With DFT-PBEsol, we obtain for IrPtSi$_{2}$ in P2$_{1}$/m a formation energy of -0.79 eV per atom.
With rVV10, we obtain for PtMo$_{3}$Te$_{4}$Se$_{4}$ in Pm a formation energy of -0.23 eV per atom.
With DFT-r2SCAN, we obtain for a sheet of SnPtS$_{4}$ a formation energy of -0.48 eV per atom.
With DFT-PBE, we obtain for In$_{3}$AlGa$_{2}$As$_{3}$Sb$_{3}$ in P31m (remark: doubtful: it includes the strain energy of another functional's geometry) a formation energy of -0.14 eV per atom.
With DFT-PBEsol, we obtain for TiNiGe$_{2}$ in Pmn2$_{1}$ a formation energy of -0.40 eV per atom.
With DFT (LDA), we obtain for Si$_{7}$C$_{4}$Ge$_{3}$ in R3m a formation energy of 0.30 eV per atom.
Calculations on SnMgTiTe$_{4}$ in R3m with rev-vdW-DF2 (remark: doubtful: it includes the strain energy of another functional's geometry) yield a formation energy of -0.49 eV per atom.
Measurements on PbSiO3 (phase not stated) find a formation enthalpy of -1150.5 kJ/mol (298 K). With PBE+D3, we obtain for PbSiO$_{3}$ in Pm$\bar{3}$m a formation energy of -1.96 eV per atom.
In the lab, TiB2 (P6/mmm) shows a formation enthalpy of -70 kcal/mol (298 K). With DFT-r2SCAN, we obtain for AlB2-type TiB$_{2}$ a formation energy of -1.12 eV per atom.
When NbSi2 (P6222) is measured, the formation enthalpy is -32.1 kcal/mol (298 K). With RPBE, we obtain for C40 NbSi2 in P6222 (remark: doubtful: it includes the strain energy of another functional's geometry) a formation energy of -0.53 eV per atom.
Experiment gives Al4C3 (R-3m) a formation enthalpy of -50 kcal/mol. Calculations on rhombohedral Al4C3 in R-3m with DFT-PBE yield a formation energy of -0.16 eV per atom.
Calculations on a sheet of Nb4Te3SSe4 with DFT-PBE (remark: doubtful: it includes the strain energy of another functional's geometry) yield a formation energy of -0.67 eV per atom.
With DFT-PBE, we obtain for MgSnS2 in P4/mmm a formation energy of -0.80 eV per atom.
Calculations on In4Ga2P3SbAs2 in Cm with DFT-r2SCAN (remark: doubtful: it includes the strain energy of another functional's geometry) yield a formation energy of -0.34 eV per atom.
Calculations on a sheet of monoclinic InSe (layer count 1) with PET-OMAD-S+D3(BJ) (machine-learned potential) yield a formation energy of -0.21 eV per atom.
Calculations on a sheet of SnSb2Te4 in R-3m (1 layer) with DFT-r2SCAN (remark: doubtful: it includes the strain energy of another functional's geometry) yield a formation energy of -0.16 eV per atom.
With DFT-PBEsol, we obtain for SrCa3Al6O13 in R3m a formation energy of -3.06 eV per atom.
With DFT-PBEsol, we obtain for Y$_{2}$ScAlN$_{4}$ in R3m a formation energy of -1.66 eV per atom.
With DFT-r2SCAN, we obtain for Pt$_{5}$Pd$_{2}$NiSi$_{8}$ in Pm a formation energy of -0.63 eV per atom.
Calculations on Sn$_{4}$S$_{5}$Se$_{2}$Te in Cm with DFT (LDA) (remark: doubtful: it includes the strain energy of another functional's geometry) yield a formation energy of -0.38 eV per atom.
Calculations on ScAlTaNbO8 in P2 with DFT-PBE (remark: doubtful: it includes the strain energy of another functional's geometry) yield a formation energy of -2.99 eV per atom.
Calculations on SnSiO$_{4}$ in P2 with DFT-r2SCAN yield a formation energy of -2.24 eV per atom.
Calculations on La$_{4}$Zr$_{3}$O$_{12}$ in R$\bar{3}$ with DFT-r2SCAN (remark: doubtful: it includes the strain energy of another functional's geometry) yield a formation energy of -3.81 eV per atom.
Calculations on a sheet of C$_{2}$AsPTe with DFT-PBEsol yield a formation energy of 0.75 eV per atom.
With PET-OMat-S (machine-learned potential), we obtain for Sb$_{4}$S$_{3}$Te$_{3}$ in C2/m (remark: doubtful: it relaxed to a cell whose proportions differ from the given one's by over 8%) a formation energy of -0.16 eV per atom.
With r2SCAN+D3(BJ), we obtain for GaAlSbAs in R3m (remark: doubtful: it includes the strain energy of another functional's geometry) a formation energy of -0.34 eV per atom.
Calculations on CsRbBi$_{2}$F$_{8}$ in P2/m with DFT-r2SCAN yield a formation energy of -2.73 eV per atom.
Calculations on CdGeI$_{4}$ in Pm with DFT (LDA) yield a formation energy of -0.91 eV per atom.
Experimentally, HfN (Fm-3m) has a formation enthalpy of -369.3 kJ/mol (298 K). With optB88-vdW, we obtain for rock-salt HfN in Fm-3m (remark: doubtful: it includes the strain energy of another functional's geometry) a formation energy of -2.13 eV per atom.
With DFT-PBE, we obtain for HfPtSi in F$\bar{4}$3m a formation energy of -1.02 eV per atom.
Calculations on SrGaSiH in P3m1 with DFT-PBE yield a formation energy of -0.40 eV per atom.
Calculations on CoPtSi$_{2}$ in Pmc2$_{1}$ with DFT-r2SCAN yield a formation energy of -0.60 eV per atom.